- Tl3MnBr5 (space group Cmcm): r²SCAN+rVV10 calculated density 6.51 g/cm3, formation energy ΔE_cp relative to the most competing phases 70 meV per atom, cohesive energy 2.98 eV/atom
- natisite-type Li2VSiO5: r²SCAN+U calculated density 3.21 g/cm3, formation energy ΔE_cp relative to the most competing phases -5 meV per atom